rhombohedral InGa2B2As5 (space group R3m, #160), Al_B (site 2 of 2), 1 of 8 replaced / PET-OMat-S (machine-learned potential) / substitutional energy: -2.01 eV
monoclinic Ta4Nb4AsP7 (space group Cm, #8), Zr_Ta (site 2 of 4), 1 of 8 replaced / DFT-PBEsol / substitutional energy: -0.38 eV
trigonal IrAl6Si2 (space group P31m, #157), Ru_Ir, 1 of 6 replaced / WC (remark: doubtful: it includes the strain energy of another functional's geometry) / substitutional energy: 0.75 eV
phi-AgIn2 (space group I4/mcm, #140), Pt_Ag, 1 of 8 replaced / BEEF-vdW / substitutional energy: -1.00 eV
monoclinic Zr3Ir (space group C2, #5), Cu_Ir, 1 of 8 replaced / DFT (LDA) (remark: doubtful: it includes the strain energy of another functional's geometry) / substitutional energy: 2.00 eV
orthorhombic BaIrPdIn2 (space group Cmme, #67), Zn_In (5-fold site), 1 of 12 replaced / DFT-PBEsol / substitutional energy: 0.08 eV
monoclinic Hf2Se3Te (space group Pm, #6), Bi_Se (site 2 of 3), 1 of 12 replaced / HSE06+D3(BJ) (remark: doubtful: it includes the strain energy of another functional's geometry) / substitutional energy: 3.01 eV
hexagonal TaMoSi (space group P-62m, #189), Sb_Si (6-fold site), 1 of 9 replaced / DFT-HSE06 / substitutional energy: 3.09 eV
hexagonal BaNi2Al9 (space group P6/mmm, #191), Zn_Al (2-fold site), 1 of 18 replaced / DFT-HSE06 / substitutional energy: 0.01 eV
monoclinic Y4In2O (space group P2_1/m, #11), P_O, 1 of 4 replaced / SevenNet-l3i5 (machine-learned potential) / substitutional energy: 3.77 eV
rhombohedral MgLa2GeO6 (space group R-3, #148), Cr_Ge, 1 of 4 replaced / DFT-PBEsol / substitutional energy: -0.18 eV
tetragonal YZrN2 (space group P4/mmm, #123), Ti_Y, 1 of 8 replaced / PET-MAD-S 1.6 (machine-learned potential) / substitutional energy: 0.18 eV
Ti2GaC MAX phase (space group P63/mmc), Li substituting for Ga, 1 in 8 / DFT-PBEsol / substitutional energy: 2.00 eV
TaRuRhGa (space group I-4m2), Ge substituting for Ga, 1 in 8 / DFT-r2SCAN / substitutional energy: 0.60 eV
tetragonal Hf2PdAg3 (space group P4mm, #99), Cu_Pd, 1 of 4 replaced / DFT-PBEsol / substitutional energy: 1.30 eV
hexagonal MgLa3Bi5 (space group P6_3/mcm, #193), Pb_Bi (8-fold site), 1 of 20 replaced / DFT-r2SCAN / substitutional energy: 0.40 eV
Pb3O4 (space group P42/mbc), Mo substituting for Pb (3-fold site), 1 in 12 / DFT-r2SCAN (remark: doubtful: two programs disagree under PBEsol) / substitutional energy: -3.09 eV
rhombohedral YNbNi2Sn2 (space group R3m, #160), Ba_Y, 1 of 4 replaced / optB88-vdW / substitutional energy: 2.46 eV
B2 RhAl (space group Pm-3m), Nb substituting for Al, 1 in 16 / SevenNet-0 (machine-learned potential) / substitutional energy: 1.78 eV
chalcopyrite copper thiogallate (space group I-42d, #122), Bi_S, 1 of 16 replaced / DFT-r2SCAN / substitutional energy: 2.98 eV
TaTe4 (space group C2/c), Zn substituting for Ta, 1 in 6 / DFT-HSE06 (remark: doubtful: it includes the strain energy of another functional's geometry) / substitutional energy: 1.84 eV
orthorhombic LaAuS2 (space group Pnnm, #58), Cl_S, 1 of 16 replaced / DFT-r2SCAN / substitutional energy: 0.82 eV
monoclinic Ga3Al3P5As (space group P2, #3), Ge_Al (next to 1 As and 3 P), 1 of 6 replaced / PET-OMAD-S+D3(BJ) (machine-learned potential) / substitutional energy: 0.98 eV
trigonal Ca2Pt6Si3 (space group P31m, #157), As_Si, 1 of 9 replaced / DFT-HSE06 / substitutional energy: 0.51 eV